Simulation summary

Crystal; Space group; System; Method; Result; experiment
Cr2 Mo1 N4; #227; -; r2SCAN; average volume per atom 10.4 Å³ per atom; -
KLi3Br4; Pmn21; -; r2SCAN; average volume per atom 29.4 Å³ per atom; -
WOsSi3; I4mm; no spin; r2SCAN; "density 11.49 g/cm3; E_coh per atom 6.19 eV atom⁻¹; density of states at the Fermi level 0.26 per eV per atom"; -
Ba1 F6 O1 Sc2; #65; -; HSE06; calculated bandgap energy 5.93 eV; -
Cs4K2(O2)3; Immm; -; HSE06, on r2SCAN's cells; pressure coefficient of the HSE06 band gap 111.3 meV per GPa; -
H2 I2 Zr1; #12; -; optB86b-vdW; average volume per atom 25.1 Å³ per atom; -
In1 O6 Sr2 Ta1; #87; -; a fit to the RPA's screening (on r2SCAN's bands); inverse screening radius 1.43 Å⁻¹; -
Na3RuO3; Cmcm; -; r2SCAN; "density 3.59 g/cm3; ΔE vs. competing phases 90 meV/atom; E_coh per atom 3.93 eV atom⁻¹"; -
FeCr2Se4; C2/m; -; r2SCAN; "largest atomic magnetic moment 3.40 Bohr magnetons; saturation magnetic polarisation Js 0.00 T; energy change from FM to the most stable non-FM ordering -25 meV per magnetic atom"; ordered moment 3.4 μB (monoclinic, for Fe, neutron diffraction)
Mn1 O5 Sr2 Tl1; #123; -; r2SCAN+U; calculated lowest direct bandgap 1.63 eV; -
Al2 Mg5 O8; #160; -; r2SCANh; "calculated lowest direct bandgap 6.07 eV; density 3.63 g/cm3; ΔE vs. competing phases 41 meV/atom"; -
Ni4PdPt; C2/m; -; r2SCAN; "largest atomic magnetic moment 0.92 Bohr magnetons; energy change from FM to the most stable non-FM ordering 68 meV per magnetic atom"; -
Ba1 Cu1 Ge2 O6; #81; -; r2SCAN; ΔEf -1.89 eV atom⁻¹; -
NaLu2TaO6; R3; -; r2SCAN+rVV10; average volume per atom 12.8 Å³ per atom; -
As1 Eu1 Ni1; #194; -; r2SCAN; average volume per atom 20.1 Å³ per atom; -
B1 C1 Ta2; #63; -; r2SCAN; "shear modulus of elasticity 179.1 GPa; Young's modulus 448 GPa"; -